crystal, symmetry, case, theory, remark, result
SiH₂I₂ on unpassivated amorphous InGaZnO₄, -, "non-dissociative adsorption, θ = 0.86 nm⁻²", r²SCAN+rVV10, "one small patch, and a learned potential made the glass; at best metastable, as a reacted form is lower in r2SCAN+rVV10", minimum I-In distance between adsorbate I and surface In 3.16 Å; minimum I-Ga distance between adsorbate I and surface Ga 2.87 Å; minimum H-Zn distance between adsorbate H and surface Zn 1.69 Å; minimum Si-O distance between adsorbate Si and surface O 1.67 Å; maximum change in I–Si bond length upon adsorption 0.240 Å; maximum change in Si–H bond length upon adsorption 0.169 Å
MeOH adsorbed on α-cristobalite SiO2(101) with 4.9 Si-CH3 per nm², -, "non-dissociative adsorption, θ = 0.61 nm⁻²", r²SCAN+rVV10, -, energy cost of deforming the surface to its adsorbed geometry 0.03 eV; ΔE_def of the adsorbate 0.01 eV; adsorbate-surface interaction energy E_int at the adsorbed geometry -0.44 eV; change in nonlocal dispersion energy on adsorption -0.17 eV; adsorption-induced change in zero-point energy 0.04 eV; maximum adsorbate vibrational wavenumber (harmonic approximation) 3739 cm^-1
orthorhombic BaIrIn₂, No. 63, "r²SCAN geometry, a < c < b setting", HSE, -, G/A (ballistic) across (001) 0.374 ×10¹⁵ S/m²; G/A (ballistic) across (100) 0.422 ×10¹⁵ S/m²; G/A (ballistic) across (010) 0.239 ×10¹⁵ S/m²; G/A (ballistic) across (110) 0.407 ×10¹⁵ S/m²; G/A (ballistic) across (101) 0.414 ×10¹⁵ S/m²; G/A (ballistic) across (011) 0.356 ×10¹⁵ S/m²
non-crystalline In-Ga oxide of metal composition In:Ga = 1:2, -, "O atom (neighbours Ga at 1.91 Å (which has 5 O), Ga at 1.93 Å (4 O), In at 2.21 Å (6 O), In at 2.35 Å (5 O); 2.06 Å from the defect) at an O vacancy (charge +2; the missing O was bonded to 1 In and 2 Ga; nearest metals In at 1.9 Å, Ga at 2.0 Å, Ga at 2.1 Å, In at 3.3 Å and In at 3.4 Å)", LAK on r²SCAN geometries, such values missed their lab check; a learned potential made the glass; includes a lasting rearrangement of the glass, ¹⁷O C_Q -2.98 MHz; electric field gradient asymmetry parameter 0.73
non-crystalline In-Ga oxide of metal composition In:Ga = 1:1, -, "In atom (bonded to 6 O at 2.09 to 2.34 Å), pristine, quenched model 3", LAK on r²SCAN geometries, "such values missed their lab check, which had only other elements; a learned potential made the glass", indium-115 quadrupolar coupling C_Q -196 MHz
CHC adsorbate on Rh(211), -, -, rev-vdW-DF2, -, nearest surface Rh distance from adsorbate C 2.01 Å; d(C–C) in the adsorbate 1.41 Å; C–H bond length in the adsorbate 1.10 Å
gas-phase dissociative electron attachment e⁻ + ZrMe4 → ZrMe3 + CH3⁻, -, -, ωB97M-V//ωB97X-D3(BJ), not checked against measurements, "Eth (thermochemical, 0 K) 3.18 eV"
La on Al's site in a stack of amorphous Al2O3 between Ru(0001) electrodes, -, "2.8 Å from the electrode's outer plane at interface 1, at a site bonded to 3 O + 2 Ru, 10.5×10¹³ per cm²", HSE, one site in one model; the defect moves or rebonds away from this site; includes another atom's leaving its site; run without spin, number of electrons transferred from the defect to the electrode (Bader) 0.08; lanthanum Bader charge 2.08 e
amorphous In-Ga-Zn oxide (In:Ga:Zn = 1:2:1), -, "O atom (bonded to 3 In and 1 Ga; 2.85 Å from the defect) at an O vacancy (charge +2; the missing O was bonded to 1 In, 2 Ga and 1 Zn; nearest metals Ga at 2.4 Å, Zn at 2.5 Å, In at 2.5 Å, Ga at 2.8 Å and Ga at 3.6 Å)", r²SCAN, "not checked against measurements; a learned potential made the glass; without the cell's charged background, about 0.2 eV higher per unit of positive charge; with the core hole its sign may differ", initial-state contribution to the O 1s binding energy shift from the average over O atoms in the defect-free film 0.33 eV; initial-state O 1s core-level binding energy shift relative to the same atom in the defect-free structure 0.15 eV
adsorbate-free Cu(111), -, "C atom (bonded to 3 H and C) of intact adsorbed EtOH, θ = 1.14 nm⁻²", r²SCAN ΔSCF on r²SCAN+rVV10 geometries, the hole is probably overscreened in this small cell, C 1s XPS peak position on a Fermi-referenced binding-energy scale calibrated with one measured line 285.12 eV
cubic silicon, No. 227, "Rh_Si at the extrinsic Frank partial, Burgers vector 1/3⟨111⟩, line along ⟨110⟩, fault plane (111), core structure: 5/7 ring, with every atom fourfold, one defect per 15.4 Å of line", r²SCAN, not checked against measurements, "charge transition level ε(+1/0) at the dislocation core, relative to the bulk VBM 0.21 eV; (+1/0) transition level above the bulk valence band maximum for the defect in bulk material 0.43 eV; (0/-1) transition level above the bulk valence band maximum for the defect in bulk material 0.72 eV"
loss of Cl⁻ from gaseous RuCl(CO)₄⁻ to give Ru(CO)₄, -, -, ωB97M-V//ωB97X-D3(BJ), not checked against measurements, E_diss at 0 K 1.99 eV
free-standing h-BN monolayer with an Ti adatom, -, -, r²SCAN+rVV10 + spin-orbit coupling, the conduction band edge is a weakly bound state; such values missed their lab check, E_CBM - E(2+/+) 6.84 eV; E_CBM - E(+/0) 3.37 eV
"slab model of the monoclinic Hf₀.₅Zr₀.₅O₂ (001) surface (P21/c, free-standing, 6 cation layers)", -, "Hf and Zr planes interleaved one by one, +1.5% applied biaxial strain, both faces bare", r²SCAN+rVV10, not checked against measurements; the k-mesh can miss a band edge, electron affinity from the bulk band edge for the surface with the higher vacuum level 3.34 eV; electron affinity from the bulk CBM at the surface with the lower vacuum level 3.26 eV
W solute at the (101̄1)[12̄10] STGB in hcp Ru, -, "Ru-site substitution, solute areal density 2.53 nm⁻²", PBEsol + Landauer transport, the same calculation in r2SCAN missed its lab check on pure metals' clean boundaries; may not be converged, added area-specific resistance vs. the undoped boundary 0.072 fΩ m²; area-specific resistance 0.355 fΩ m²; mean reflection coefficient for electrons 36.5 %; Landauer conductance per unit cross-sectional area 1.027 ×10¹⁵ S/m²
C54 titanium disilicide, No. 70, substitutional Co on the Ti site, RPBE, not checked against measurements, "defect relaxation volume -7.2 Å^3; rate of change of formation energy with (001) in-plane biaxial tensile strain 102 meV/%; strain coefficient of the formation energy for uniaxial stress along [100], tension positive 61 meV/%"
HBr on pristine cubic (bixbyite) Y₂O₃(111), -, "coverage 0.52 per nm², reacted: split into Br (on Y) and H (on O), 1 Br-H bond opened", r²SCAN+rVV10, not checked against measurements; other products may be lower, "reaction energy for chemisorption from the gas, with reaction at the surface (negative = exothermic) -3.66 eV"
amorphous Ga-Zn oxide (Ga:Zn = 1:5), -, "Zn atom (bonded to 4 O at 1.91 to 2.02 Å) (the highest in coupling of 3 such), defect-free, quenched sample 1", r²SCAN with semicore states, such values missed their lab check; a learned potential made the glass, C_Q(⁶⁷Zn) 24.9 MHz
baddeleyite-type hafnia, -, "substitutional Si on the Hf site, charge -1, spin 1/2, about C1 symmetry, nucleus: Hf with 7 O at 2.03 to 2.24 Å, 3.46 Å from the atom with the most spin", DD-PBE0 on HSE06 geometries, -, atomic spin population (Voronoi partitioning) 0.009 electrons
aluminum oxide, -, "Al knock-on, corundum structure, PKA coordinated by 6 O, 190-atom supercell, T = 0 K, recoil direction about 3° from [112̄0] and 29° from the direction to a bonded neighbor, impact parameter 0.2 Å with the Al atom 4.8 Å ahead, single trajectory at a PKA energy of 42.8 eV", r²SCAN molecular dynamics, -, primary knock-on atom (PKA) kinetic energy Ek at a simulation time of 3.22 fs 37.89 eV; primary knock-on atom (PKA) kinetic energy Ek at a simulation time of 5.19 fs 28.99 eV; primary knock-on atom (PKA) kinetic energy Ek at a simulation time of 7.32 fs 21.25 eV; primary knock-on atom (PKA) kinetic energy Ek at a simulation time of 10.71 fs 16.65 eV; primary knock-on atom (PKA) kinetic energy Ek at a simulation time of 16.81 fs 10.15 eV; primary knock-on atom (PKA) kinetic energy Ek at a simulation time of 24.56 fs 1.72 eV
cubic BAs, F-43m, interstitial Ta, DD-RSH-CAM, "a lower state may be missing; spin-orbit coupling matters here, and is left out; less sure for a partly filled d or f shell; this method missed its lab check", E(+/0) - E_VBM 0.97 eV; E_CBM - E(+/0) 0.83 eV; E(0/-) - E_VBM 1.50 eV; E_CBM - E(0/-) 0.29 eV
clean molybdenum (110) surface, -, "reaction MoCl5 → MoCl4* + Cl* at a full inhibitor layer of 1,2,4-triazole (bound by triazole → C2H3N3*; 2.6 per nm²), less one molecule per cell,, surface cell area 1.54 nm²", r²SCAN+rVV10, not checked against measurements, ΔE_rxn (separated reactants → adsorbed products) -7.42 eV
Al(C₂H₅)Cl₂ on the Al/Rh-terminated (110) surface of RhAl, -, -, detailed balance with unit sticking on rev-vdW-DF2, this method missed its lab check on binding energies, common logarithm of the desorption rate coefficient k_des in s⁻¹ at 200 °C -2.8; common logarithm of the desorption rate coefficient k_des in s⁻¹ at 300 °C 0.7; common logarithm of the desorption rate coefficient k_des in s⁻¹ at 400 °C 3.0
dissociation of adsorbed OSiO into adsorbed SiO and O on Ir(111), -, -, harmonic transition-state theory on r²SCAN+rVV10//rev-vdW-DF2, the same calculation in rev-vdW-DF2 missed its lab check on barriers, "log10(kf/s⁻¹) at 200 °C 1.6; log10(kf/s⁻¹) at 300 °C 3.7; log10(kf/s⁻¹) at 400 °C 5.2; log10(k_rev/s⁻¹) at 300 °C, per site at unit coverages 5.7"
monoclinic gallium(III) oxide, -, "Ga-site vacancy, Ga site surrounded by 4 O atoms averaging 1.84 Å away, m_tot(q = +1) = 2 μB, m_tot(q = 0) = 1 μB", HSE, the same atoms are lower as another defect; one charge is never the lowest (negative U); such values missed their lab check, PL band width W(0 K) for electron capture by the +1 state 0.54 eV
gaseous CaO, -, name: calcium monoxide, r²SCAN-D4//ωB97X-D3(BJ), not checked against measurements, ionisation energy (vertical) 6.91 eV; adiabatic ionization energy 6.73 eV; EA (vertical) 0.78 eV; adiabatic electron affinity 0.85 eV; vertical detachment energy of the anion 0.88 eV
"SrTiO₃ in the perovskite structure with 1 La and 1 Al substituting for Sr and Ti, respectively, per 4 f.u.", -, "most stable arrangement found, (001)-oriented film, +1% in-plane biaxial strain, P1 symmetry, pseudocubic a ≤ b, monodomain, clamped-cell response at 0 K", r²SCAN+rVV10 with PBEsol's Born charges and ε∞, "this method missed its lab check; for one orientation of the dopants; the cell is polar, so this may be a frozen ferroelectric's response; omits the quantum motion that keeps real SrTiO3 non-polar", mean static relative permittivity 161; through-thickness static relative permittivity 57.0; static dielectric constant along a 200; static relative permittivity along the b axis 225; c-axis static κ 57.0
zinc-blende Ge₀.₅Si₀.₅, -, "W in an interstitial position, at the chemical-potential limit giving the lowest formation energy, Δμ(W) = -0.93 eV (elemental reference)", r²SCAN with HSE06 band edges, a lower state may be missing; the defect may not keep this charge in a larger cell; not checked against measurements, defect formation energy at the valence band maximum (q = +2) 4.79 eV; defect formation energy at the valence band maximum (q = -1) 6.25 eV
bare Mo(110) vs. hydroxylated monoclinic ZrO₂(1̄11) (4.5 bridging OH nm⁻²), -, "initial uptake of MoO2Cl2 after the inhibitor acetylacetone (enol) (100 Pa; a full layer wherever it stays), precursor pressure at the surface 10 Pa", transition-state theory on r²SCAN+rVV10 (no better than guessing on published processes), "this method missed its lab check on sticking probabilities; first steps on ideal surfaces, not a film's selectivity; this approach missed its lab check on selectivity; uptake on Mo(110) is rough; uptake on ZrO2 may be too low", log10 of the Mo(110)/ZrO₂ uptake rate ratio at 250 °C 6.7; log10 of the Mo(110)/ZrO₂ uptake rate ratio at 400 °C 5.0
non-crystalline In-Zn oxide of metal composition In:Zn = 1:3, -, "In atom (with a share of the trapped electrons; neighbours O at 2.18, 2.21, 2.24 and 2.30 Å; nearest metal Zn at 2.70 Å; 3.6 Å from the defect) at interstitial H (charge -1; as a hydroxyl; nearest metals Zn at 2.3 Å, Zn at 2.4 Å, Zn at 2.5 Å, Zn at 2.7 Å and Zn at 2.9 Å)", r²SCAN, "not checked against measurements; a learned potential made the glass; it may ionize in a larger cell; metals trap two of the electrons, and in HSE06 such forms are almost never as stable as charge +1; includes a lasting rearrangement of the glass; without the cell's charged background, about 0.2 eV higher per unit of positive charge; with the core hole its sign may differ", initial-state contribution to the In 1s binding energy shift from the average over In atoms in the defect-free film 0.14 eV; initial-state In 1s core-level binding energy shift relative to the same atom in the defect-free structure 0.42 eV
a-InGaZnO (In:Ga:Zn = 1:1:2), -, "In atom (bonded to 4 O; 3.42 Å from the defect) at interstitial H (charge +1; as a hydroxyl; nearest metals Ga at 2.4 Å, Zn at 2.5 Å, Zn at 2.6 Å, Zn at 2.8 Å and Ga at 2.9 Å)", r²SCAN, "not checked against measurements; a learned potential made the glass; without the cell's charged background, about 0.2 eV higher per unit of positive charge; with the core hole its sign may differ", initial-state contribution to the In 1s binding energy shift from the average over In atoms in the defect-free film 0.51 eV; initial-state In 1s core-level binding energy shift relative to the same atom in the defect-free structure 0.04 eV
gas-phase reaction InH2(iBu) → InH2 + iBu, -, -, a collision-limit estimate on r²SCAN-D4//PBE0-D3(BJ), not checked against measurements, "log10 k∞ (s⁻¹), upper bound, 200 °C -6.2; log10 k∞ (s⁻¹), upper bound, 300 °C -1.8; log10 k∞ (s⁻¹), upper bound, 400 °C 1.3"